compound	symmetry	case	functional	remark	result
orthorhombic NdFe4C	Pnma	-	DFT-PBE	-	formation energy -0.02 eV per atom
Ti3Si3N8	R-3m	-	PET-OMat-S+D3(BJ) (machine-learned potential)	-	shear modulus (Hill average) 99.09 GPa; Young's modulus (Hill average) 262.4 GPa; elastic constant C11 409.6 GPa; elastic constant C12 156.7 GPa; elastic constant C13 160.6 GPa; elastic constant C33 467.5 GPa
tetragonal LaOBiS2	-	-	PBE+D3(BJ)	doubtful	hole mass (harmonic mean over directions) 1.597 m_e
Ge2MoCrTe6	-	ultrathin sheet, in-plane ε_xx = ε_yy = +2%	DFT-PBE	-	largest spin moment on one atom 3.198 μB; energy relative to the unstrained cell 6.526 meV/atom; mean in-plane stress, positive in tension 1.232 N/m